Formula & Space group & Theory & Result \\
\hline
monoclinic SbAs3Se6 & P2_1/m & r2SCAN+rVV10 & stiffness matrix element C11 45.6 GPa; stiffness matrix element C12 21.2 GPa; stiffness matrix element C13 15.1 GPa; stiffness matrix element C22 94.7 GPa; stiffness matrix element C23 13.9 GPa; stiffness matrix element C33 29.6 GPa \\
orthorhombic BaSr2SnS4 (barium strontium tin sulfide) & Imma & r2SCAN+rVV10 & stiffness matrix element C11 92.2 GPa; stiffness matrix element C12 49.4 GPa; stiffness matrix element C13 18.9 GPa; stiffness matrix element C22 92.2 GPa; stiffness matrix element C23 19.0 GPa; stiffness matrix element C33 124 GPa \\
Zr6Co5Rh & Cmmm & r2SCAN & average Bader charge of Zr 1.39 e; average Bader charge of Co -1.28 e; average Bader charge of Rh -1.91 e \\
K2Li2ThSe4 & C2/m & r2SCAN+rVV10 & hole mass 18° off [10−1] 1.4 m₀; b-axis hole mass m_h,b 1.7 m₀; hole mass 21° off [101] 2.8 m₀ \\